According to ωB97X-D3(BJ), the gas-phase protolysis NbH3Cp2 + CH3OH → NbH3(CH3O)Cp + CpH has a new Nb–O bond length in the first product of 1.86 Å, a Mayer bond order of the new Nb-O bond in the first product of 0.98, a Hirshfeld stockholder charge on the first product's niobium atom of 0.55 e, a length of the newly formed H–C bond in the second product of 1.11 Å and a Mayer bond order of the new H-C bond in the second product of 0.92.